| Compound | System | Theory | Remark | Result |
|---|---|---|---|---|
| SiH(CH₃)₃(ads) → Si(CH₃)₃(ads) + H(ads) on the Mo(110) surface | - | RPBE//rev-vdW-DF2 | not checked against measurements | reaction energy (each species adsorbed separately) -1.11 eV |
| bare Ru(0001) | reaction iPrOH → C3H7O* + H* (by C-H scission; iPrOH = isopropanol), 1.01 nm² cell | r2SCAN+rVV10 | not checked against measurements | reaction energy (from the separated reactants to the adsorbed products, with the surface annealed) -1.42 eV |
| amorphous SiO₂ surface bearing 4.1 OH groups per nm² | reaction O-H* + (O)2MoCl3* → (O)3MoCl2* + HCl (later ligand exchange; following O-H* + MoCl5 → O-MoCl4* + HCl and then O-H* + O-MoCl4* → (O)2MoCl3* + HCl; the grafted Mo is bonded to two O of the surface), lateral cell area of 1.45 nm² | HSE06-D3(BJ)//r2SCAN+rVV10 with a CCSD(T) cluster correction | not checked against measurements; one patch of a glass that a learned potential made | reaction energy (to the separated products) 0.95 eV; reaction energy (to the adsorbed products, before desorption) 0.87 eV; desorption energy of the gaseous product 0.08 eV |